Calculated properties

[DFT-r2SCAN] Ru (space group P6₃/mmc, #194), ordered substitutional alloy with Cr occupying 1/16 of the Ru sites, charge-neutral Ru₁₅Cr cell with P6̄m2 symmetry, under [0001] uniaxial tensile stress, remaining stresses zero: length of the most stretched Ru–Ru bond at 12.5% tensile strain = 3.035 angstrom, length of the most stretched Ru–Ru bond at 15% tensile strain = 3.141 angstrom